First-principles data

Au2Cu2Sn (P4/mbm), Sb substituting for Sn, 1 in 6
functional: r²SCAN+SOC
DOS near E_F (about ±0.4 eV): 0.261 states/eV per atom